[RPBE] C at the 22° (10 9̄ 1̄ 7)/(5 1̄1 6 7) asymmetric GB in hcp Ru, lowest-energy configuration found, 1.69 solute atoms/nm² (remark: not checked against measurements; the solute changed the boundary's structure): Ē_seg per solute atom from the most stable bulk Ru site, negative if bound = -1.49 eV